First-principles data

* Zr3CN2 in P-3m1, (10-10) surface, 8.5 Å thick film: DFT (LDA) (remark: doubtful: it includes the strain energy of another functional's geometry) surface energy γ 3.2 J m⁻²
* InGa2Al3P6 in Cm, neutral Al vacancy (site 3 of 3), relative to the pure elements, supercell of 36 atoms: DFT-PBEsol formation energy E_f 3.7 eV
* WReSe4 in P-1, 2D slab, thickness of 2 layers: PBE+D3(BJ) (remark: doubtful: the cells may differ in a second way, such as a distortion that only some of them made, so their differences needn't come from the stated change) DOS within ~0.2 eV of EF 0.202 states/eV per atom
* In2AlN2As in Cm: SevenNet-0+D3(BJ) (machine-learned potential) B0 85 GPa
* SnSi3O8 in Cmmm, Sb dopant on a Si site (site 2 of 2), 1 out of 6: DFT-PBEsol lattice parameter along the a axis 6.239 Å, cell length b 6.445 Å, unit cell dimension c 5.792 Å, mean dopant–neighbour distance over the 6 closest atoms 2.070 Å, per-atom volume change ΔV/V0 9.270 %
* ScB7N8 in Cm, neutral N vacancy (site 4 of 8), simulation box of 48 atoms: DFT-PBE (remark: doubtful) total spin moment ms of the cell 1 μ_B
* KNaAu2 in P4/mmm, (1 1 0) surface, 8.0 Å thick film: DFT-PBE DOS within ~0.2 eV of EF 0.140 states/eV per atom
* Ru3Al2Si in P-3m1: PW91 DOS within ~0.4 eV of EF 0.516 states/eV per atom, formation energy referenced to the Pm-3m phases of RuAl and RuSi -53.15 meV atom⁻¹
* TiH2, (101) film, about 8 Å thick, with O for the outermost H: DFT-PBE calculated band gap Eg 0.0 eV
* spinel CoCr2O4 in Fd-3m, neutral O vacancy, 28-atom cell: DFT-PBEsol total spin moment ms of the cell 12 μ_B, max. atomic spin moment ms 2.310 μ_B
* Ga4Se3S in P3m1, neutral S antisite on the Se site (site 2 of 3), +2% biaxial (0001) strain, 32-atom supercell, elemental reference states: PBE+D3(BJ) formation energy E_f -0.3 eV
* AlBN2 in Cm, (0 1 0) surface, 8.2 Å thick film: optB88-vdW (remark: doubtful: it includes the strain energy of another functional's geometry) surface energy γ 1.7 J m⁻²
* Cu2Zn in Cmcm, (0 0 1) surface, 9.2 Å thick film: WC (remark: doubtful) DOS within ~0.2 eV of EF 0.292 states/eV per atom
* Ti2NCl in P-3m1: MACE-MPA-0 (machine-learned potential) (remark: doubtful: it relaxed to a cell whose proportions differ from the given one's by over 8%) elastic modulus C44 34.22 GPa, Poisson's ratio (Hill) 0.262, polycrystalline longitudinal elastic wave velocity vl 6.356 km/s, polycrystalline shear wave velocity 3.611 km/s, Debye characteristic temperature from elastic data 509.9 K
* hieratite (potassium fluorosilicate), (1 1 0) surface, 8.6 Å thick film: DFT-r2SCAN VBM depth below vacuum 8.7 eV
* Co2NiSi6 in P-3m1: DFT-PBEsol volume per atom 13 Å^3/atom
* Cs2LiInBr6 in Fm-3m, neutral native In interstitial, simulation box of 30 atoms: DFT-PBE (remark: doubtful: the moment doesn't fit the electron count, so bands are partly filled on this k-mesh) total spin moment ms of the cell 0.852 μ_B, max. atomic spin moment ms 0.196 μ_B
* Na2BrCl in P4/mmm, (1 1 0) surface, 5.8 Å thick film: PBE0@PBE VBM depth below vacuum 8.0 eV
* Ta3Mo3N4 in P4mm, P dopant on a N site (site 3 of 4), with 25% phosphorus: DFT-PBE DOS within ~0.4 eV of EF 0.435 states/eV per atom
* GeSi4C4Sn in R3m: DFT-r2SCAN formation energy from the elements 0.2 eV per atom
* Janus SnSSe in P3m1, 2D slab, 1 ML: PET-OMAD-S (machine-learned potential) (remark: doubtful: it includes the strain energy of another functional's geometry) formation energy from the elements -0.4 eV per atom
* Ta in Im-3m, (111) surface, 6.6 Å film: DFT (LDA) DOS within ~0.2 eV of EF 1.116 states/eV per atom
* CdZnAl3GaO8 in R3m: MACE-MPA-0 (machine-learned potential) polycrystalline shear wave velocity 3.735 km/s, Debye characteristic temperature from elastic data 567.4 K
* rhombohedral cadmium titanate, (10-11) surface, 13.0 Å thick film: DFT-r2SCAN EA 3.2 eV